DFT results

## Pt2VSi (P21/m)
DFT (PBEsol) results
formation energy per atom: -0.49 eV per atom

## GaTaO4 (Cmc21)
SCAN results
remark: doubtful: it includes the strain energy of another functional's geometry
formation energy per atom: -2.47 eV per atom

## Zn3In2O6 (zinc indium oxide) (P3m1)
PBE+D3(BJ) results
formation energy per atom: -1.45 eV per atom

## BaSrZr2O6 (Amm2)
DFT (PBE) results
remark: doubtful: it includes the strain energy of another functional's geometry
formation energy per atom: -3.26 eV per atom

## Sn2CO6 (C222)
PBEsol+D3 results
remark: doubtful: it includes the strain energy of another functional's geometry
formation energy per atom: -0.98 eV per atom

## CdMnAsCl (R3m)
DFT (PBE) results
remark: not the ground state
formation energy per atom: -0.23 eV per atom

## rock salt GeSe
DFT (PBE) results
formation energy per atom: -0.21 eV per atom
observed: GeSe (Pnma): formation enthalpy = -50.3 kJ/mol (298.15 K, fluorine combustion calorimetry)

## TiPtS2Se2 (P2/m)
DFT (LDA) results
remark: doubtful: it includes the strain energy of another functional's geometry
formation energy per atom: -0.79 eV per atom

## intermetallic AgAl (R-3m)
SevenNet-0 (machine-learned potential) results
formation energy per atom: -0.07 eV per atom

## ordered In0.5Ga0.5S (P-6m2)
MACE-MPA-0+D3(BJ) (machine-learned potential) results
formation energy per atom: -0.65 eV per atom

## W3TaS7Se (P3m1)
PBE+rVV10L results
remark: doubtful: it includes the strain energy of another functional's geometry
formation energy per atom: -0.89 eV per atom

## Pb3Zr2O7 (lead zirconium oxide) (I4/mmm)
DFT (PBE) results
formation energy per atom: -2.18 eV per atom

## intermetallic InCu2 (P-3m1)
PET-OMAD-S (machine-learned potential) results
formation energy per atom: 0.21 eV per atom
observed: InCu2 (η, P63/mmc): formation enthalpy = -24 kJ/mol

## AlGaN2 (Pmma)
DFT (LDA) results
remark: doubtful: it includes the strain energy of another functional's geometry
formation energy per atom: -0.73 eV per atom

## Al2SeS (R3m)
DFT (LDA) results
formation energy per atom: -0.85 eV per atom

## ordered Zn0.5Cd0.5O (P4/mmm)
DFT (PBE) results
formation energy per atom: -1.05 eV per atom